Computed values

Q: What does r2SCAN-D4//ωB97X-D3(BJ) give for the gas-phase dissociation WO2(OEt)2 → WO(OEt)2 + O (remark: not checked against measurements)?
A: The bond dissociation energy at 0 K is 7.28 eV.

Task: estimate the r2SCAN-D4//ωB97X-D3(BJ) result for the dissociation of gaseous Ni(C2H4)(CO)2 into Ni(C2H4)(CO) and CO (remark: not checked against measurements).
Answer: bond dissociation energy at 0 K 1.93 eV

Q: What does r2SCAN-D4//ωB97X-D3(BJ) give for the gas-phase dissociation GaHEt2 → GaHEt + C2H5 (remark: not checked against measurements)?
A: The bond dissociation energy at 0 K is 2.72 eV.

Task: estimate the B2GP-PLYP-D3(BJ)//ωB97X-D3(BJ) result for the gas-phase dissociation RhOCl2 → RhOCl + Cl (remark: not checked against measurements).
Answer: bond dissociation energy at 0 K 2.98 eV

Task: estimate the CCSD(T)//ωB97X-D3(BJ) result for the gas-phase dissociation AsH2(NEtMe) → AsH2 + NEtMe (remark: not checked against measurements).
Answer: bond dissociation energy at 0 K 2.26 eV

Q: What does ωB97M-V//ωB97X-D3(BJ) give for the gas-phase dissociation MoH2F3 → MoH2F2 + F (remark: not checked against measurements; a ground state's spin is unsure)?
A: The bond dissociation energy at 0 K is 4.31 eV.

Task: estimate the r2SCAN-D4//ωB97X-D3(BJ) result for cleavage of the CFClI–Cl bond in gas-phase CFCl2I (remark: not checked against measurements).
Answer: bond dissociation energy at 0 K 2.98 eV

Q: What does ωB97M-V//ωB97X-D3(BJ) give for the gas-phase dissociation BMe2(iPr) → BMe2 + iPr (remark: not checked against measurements)?
A: The bond dissociation energy at 0 K is 4.13 eV.

Q: What does B2GP-PLYP-D3(BJ)//ωB97X-D3(BJ) give for cleavage of the WOCl3(C2H4)–Cl bond in gas-phase WOCl4(C2H4) (remark: not checked against measurements)?
A: The bond dissociation energy at 0 K is 2.82 eV.

Task: estimate the ωB97M-V//ωB97X-D3(BJ) result for the gas-phase dissociation Sn(OMe)3 → Sn(OMe)2 + OCH3 (remark: not checked against measurements).
Answer: bond dissociation energy at 0 K 1.14 eV

Task: estimate the CCSD(T)//ωB97X-D3(BJ) result for the gas-phase dissociation AlH2(OMe) → AlH(OMe) + H (remark: not checked against measurements).
Answer: bond dissociation energy at 0 K 3.60 eV

Q: What does CCSD(T)//ωB97X-D3(BJ) give for the gas-phase dissociation Si(iPr)Cl3 → Si(iPr)Cl2 + Cl (remark: not checked against measurements)?
A: The bond dissociation energy at 0 K is 4.81 eV.

Task: estimate the B2GP-PLYP-D3(BJ)//ωB97X-D3(BJ) result for the gas-phase dissociation HfMe(NMe2)2 → Hf(NMe2)2 + CH3 (remark: not checked against measurements).
Answer: bond dissociation energy at 0 K 2.91 eV

Task: estimate the ωB97M-V//ωB97X-D3(BJ) result for the gas-phase dissociation Rh(Me-amd)(C2H4) → Rh(Me-amd) + C2H4 (Me-amd: N,N'-dimethylacetamidinato) (remark: not checked against measurements; a ground state's spin is unsure).
Answer: bond dissociation energy at 0 K 1.86 eV

Q: What does CCSD(T)//ωB97X-D3(BJ) give for the gas-phase dissociation InMe(OH2) → InMe + H2O (remark: not checked against measurements)?
A: The bond dissociation energy at 0 K is 0.22 eV.

Q: What does ωB97M-V//ωB97X-D3(BJ) give for cleavage of the SF–Br bond in gas-phase SFBr (remark: not checked against measurements)?
A: The bond dissociation energy at 0 K is 2.26 eV.

Task: estimate the B2GP-PLYP-D3(BJ)//ωB97X-D3(BJ) result for the gas-phase dissociation HfF2(NMe2) → HfF2 + NMe2 (remark: not checked against measurements; the spin-orbit correction may lower a closed shell slightly too much).
Answer: bond dissociation energy at 0 K 4.02 eV

Task: estimate the ωB97M-V//ωB97X-D3(BJ) result for cleavage of the SiF2Cl–Br bond in gas-phase SiF2ClBr (remark: not checked against measurements).
Answer: bond dissociation energy at 0 K 4.14 eV

Q: What does PBE0-D3(BJ)//ωB97X-D3(BJ) give for the gas-phase dissociation GaMe2(SiH3) → GaMe(SiH3) + CH3 (remark: not checked against measurements)?
A: The bond dissociation energy at 0 K is 3.03 eV.

Task: estimate the PBE0-D3(BJ)//ωB97X-D3(BJ) result for cleavage of the NbF4(OH2)–F bond in gas-phase NbF5(OH2) (remark: not checked against measurements).
Answer: bond dissociation energy at 0 K 5.24 eV

Q: What does ωB97M-V//ωB97X-D3(BJ) give for the gas-phase dissociation Ru(chd)(CO)2 → Ru(chd)(CO) + CO (chd: 1,3-cyclohexadiene) (remark: not checked against measurements)?
A: The bond dissociation energy at 0 K is 1.75 eV.

Task: estimate the CCSD(T)//ωB97X-D3(BJ) result for the gas-phase dissociation Mg(EtCp) → Mg + EtCp (remark: not checked against measurements).
Answer: bond dissociation energy at 0 K 1.91 eV

Task: estimate the PBE0-D3(BJ)//ωB97X-D3(BJ) result for the gas-phase dissociation SnEt3Cl → SnEt2Cl + C2H5 (remark: not checked against measurements).
Answer: bond dissociation energy at 0 K 2.61 eV

Q: What does CCSD(T)//ωB97X-D3(BJ) give for the gas-phase dissociation Ru(CO)2(CNMe) → Ru(CO)2 + CNMe (CNMe: methyl isocyanide) (remark: not checked against measurements)?
A: The bond dissociation energy at 0 K is 1.89 eV.

Q: What does ωB97M-V//ωB97X-D3(BJ) give for the gas-phase dissociation SiHFClI → SiHFI + Cl (remark: not checked against measurements)?
A: The bond dissociation energy at 0 K is 4.81 eV.

Task: estimate the B2GP-PLYP-D3(BJ)//ωB97X-D3(BJ) result for the gas-phase dissociation FeCpH(CO)2 → FeH(CO)2 + Cp (remark: not checked against measurements; the double hybrid and the other functionals disagree; a ground state's spin is unsure; spin-contaminated).
Answer: bond dissociation energy at 0 K 5.44 eV

Q: What does PBE0-D3(BJ)//ωB97X-D3(BJ) give for cleavage of the PH–F bond in gas-phase PHF (remark: not checked against measurements)?
A: The bond dissociation energy at 0 K is 4.61 eV.

Q: What does CCSD(T)//ωB97X-D3(BJ) give for cleavage of the MoF3–O bond in gas-phase MoOF3 (remark: not checked against measurements; some of this molecule's thresholds have a large triples correction)?
A: The bond dissociation energy at 0 K is 6.06 eV.

Q: What does B2GP-PLYP-D3(BJ)//ωB97X-D3(BJ) give for the gas-phase dissociation GaMe3(OMe2) → GaMe2(OMe2) + CH3 (remark: not checked against measurements)?
A: The bond dissociation energy at 0 K is 3.30 eV.

Task: estimate the PBE0-D3(BJ)//ωB97X-D3(BJ) result for cleavage of the AsCl(NCO)–Cl bond in gas-phase AsCl2(NCO) (remark: not checked against measurements).
Answer: bond dissociation energy at 0 K 3.17 eV

Task: estimate the ωB97M-V//ωB97X-D3(BJ) result for cleavage of the SiFCl–F bond in gas-phase SiF2Cl (remark: not checked against measurements).
Answer: bond dissociation energy at 0 K 4.39 eV

Task: estimate the PBE0-D3(BJ)//ωB97X-D3(BJ) result for the gas-phase dissociation Pt(CO)2(CNMe) → Pt(CO)(CNMe) + CO (CNMe: methyl isocyanide) (remark: not checked against measurements).
Answer: bond dissociation energy at 0 K 0.99 eV